{"compound": "I1 stacking fault on (0 0 0 1) with displacement vector 1/6[2 0 -2 3] in hcp Ru", "method": "r2SCAN meta-GGA", "radius of the largest empty sphere, measured to the nearest nucleus [Å]": 1.90}
{"compound": "tetragonal Al3Ti", "space_group": "#139", "system": "missing aluminum atom, Al site (2b) in the TiAl3-type structure", "method": "r2SCAN meta-GGA", "Ω_rel (supercell size: 256 sites) [Å^3]": -1.9, "distance from the vacancy to the nearest Ti atom [Å]": 2.72}
{"compound": "Ba-substituted Pbca ZrO2 (antipolar orthorhombic), Ba/(all cations) = 3.12%, compensating O vacancy site fraction = 1.56%", "system": "on a (001) polar-phase template at +3% epitaxial strain, in its own energetically favored orientation, one Zr31BaO63 quasirandom configuration", "method": "r2SCAN meta-GGA", "remark": "not checked against measurements", "short lattice constant of the pseudocubic cell [Å]": 4.939, "middle pseudocubic lattice parameter [Å]": 5.227, "longest cell edge in the pseudocubic setting [Å]": 5.467}
{"compound": "GeCl⁺ + NH2⁻ channel in the electron-impact ion-pair dissociation of gas-phase GeCl(NH2)", "method": "B2GP-PLYP-D3(BJ)//ωB97X-D3(BJ)", "remark": "not checked against measurements", "thermochemical threshold at 0 K [eV]": 10.45}